Simulation summary

According to RPBE, the (010) surface of Zn7HfTaO4N5 (space group Cc) has a DFT (RPBE) adsorption energy for C* of 3.77 eV.

According to RPBE, a (0001) slab of GaPtTi (space group P6_3/mmc) has a DFT (RPBE) adsorption energy for C* of 2.52 eV.

According to RPBE, a (1 1 0) slab of Al2PtNi (space group Fm-3m) has a DFT (RPBE) adsorption energy for C* of 3.03 eV, a DFT (RPBE) adsorption energy for O* of -0.69 eV and a RPBE adsorption energy of C relative to that of O of 3.72 eV.